{"compound": "(110)-oriented SnAuPd surface", "space_group": "I4mm", "system": "10.0 Å thin film", "method": "r²SCAN+SOC", "work function Φ [eV]": 4.65}
{"compound": "CaRh2GaSi", "space_group": "P4/nmm", "system": "(100) surface, 8.2 Å film", "method": "BLYP", "work function Φ [eV]": 3.60}